Calculated properties

GaAs (gallium arsenide) in F-43m, Mg_Ga at the Ga core of the 30° Shockley partial dislocation, Burgers vector 1/6⟨112⟩, line along ⟨110⟩, glide plane (111), core structure: glide set, with its core atoms paired along the line, one defect per 16.0 Å of line; HSE06 on r2SCAN geometries (remark: not checked against measurements; includes the potential of a charged line, which depends on the cell); (+1/-1) transition level above the bulk valence band maximum for the defect at the dislocation core 0.67 eV